{"formula": "ZrTi2O", "sg": "Cc", "xc": "DFT-r2SCAN", "magnetization M [Bohr magnetons per atom]": 0.00}
{"formula": "Zr2NbSi2", "sg": "P4/mbm", "xc": "DFT-r2SCAN", "magnetization M [Bohr magnetons per atom]": 0.00}
{"formula": "ordered Ba0.5Ca0.5F2", "sg": "Cmc21", "xc": "r2SCAN+rVV10", "magnetization M [Bohr magnetons per atom]": 0.00}
{"formula": "chalcopyrite silver indium telluride", "xc": "DFT-r2SCAN", "magnetization M [Bohr magnetons per atom]": 0.00}
{"formula": "In8BiAs7", "sg": "F-43m", "xc": "r2SCAN+rVV10", "magnetization M [Bohr magnetons per atom]": 0.00}
{"formula": "geikielite (magnesium titanate)", "xc": "HSE06+D3", "magnetization M [Bohr magnetons per atom]": 0.00}
{"formula": "Tl2AlF5", "sg": "P4/mmm", "xc": "r2SCAN+rVV10", "magnetization M [Bohr magnetons per atom]": 0.00}
{"formula": "Ca2Tb3Te6", "sg": "C2/m", "xc": "r2SCAN+rVV10", "remark": "4f moments left out", "magnetization M [Bohr magnetons per atom]": 0.00}